First-principles data

| Crystal | Functional | Remark | Thermodynamic threshold (T = 0 K) [eV] |
|---|---|---|---|
| the gas-phase ion-pair formation e⁻ + GaMeF → GaF⁺ + CH3⁻ + e⁻ | r2SCAN-D4//ωB97X-D3(BJ) | not checked against measurements | 11.36 |
| gas-phase ion-pair formation e⁻ + AlCl(OiPr) → Al(OiPr)⁺ + Cl⁻ + e⁻ | r2SCAN-D4//ωB97X-D3(BJ) | not checked against measurements | 8.02 |
| dissociative ionization of gaseous AsH(SiH3) into As(SiH3) + H⁺ + 2 e⁻ by electron impact | ωB97M-V//ωB97X-D3(BJ) | not checked against measurements | 16.37 |
| gas-phase DEA reaction SiHBr2I + e⁻ → SiHBr2 + I⁻ | CCSD(T)//ωB97X-D3(BJ) | not checked against measurements | 0.08 |
| neutral loss of CO on electron ionization of gaseous Pt(CO)2 (products: Pt(CO)⁺ + CO + 2 e⁻) | r2SCAN-D4//ωB97X-D3(BJ) | not checked against measurements | 11.75 |
| gas-phase dissociative electron attachment e⁻ + MoCp2Cl2 → MoCp2Cl⁻ + Cl | r2SCAN-D4//ωB97X-D3(BJ) | not checked against measurements | 1.91 |
| the gas-phase dissociative electron attachment e⁻ + pyrazine → C4H3N2⁻ (SMILES [c]1cnccn1) + H | ωB97M-V//ωB97X-D3(BJ) | not checked against measurements | 3.36 |
| gas-phase DEA reaction CrS3 + e⁻ → CrS2 + S⁻ | PBE0-D3(BJ)//ωB97X-D3(BJ) | not checked against measurements | 0.92 |
| the gas-phase dissociative ionization e⁻ + IrFCl2 → IrCl2 + F⁺ + 2 e⁻ | PBE0-D3(BJ)//ωB97X-D3(BJ) | not checked against measurements | 20.64 |
| H⁻ formation from gaseous CH2I by electron-induced ion-pair dissociation, leaving CHI⁺ | PBE0-D3(BJ)//ωB97X-D3(BJ) | not checked against measurements | 12.44 |
| the gas-phase dissociative ionization e⁻ + SiI4 → SiI3 + I⁺ + 2 e⁻ | ωB97M-V//ωB97X-D3(BJ) | not checked against measurements | 13.10 |
| gas-phase dissociative electron attachment e⁻ + ZrF(NMe2)2 → Zr(NMe2)2⁻ + F | PBE0-D3(BJ)//ωB97X-D3(BJ) | not checked against measurements | 6.51 |